Calculated properties

## Mg₂SrSb₂O₈ in R3̄, #148, lattice fixed to that of SrMg₂P₂O₈
GGA-PBEsol results
static dielectric constant: 20

## K2LaYO4 in P2/m
r²SCAN results
static dielectric constant: 16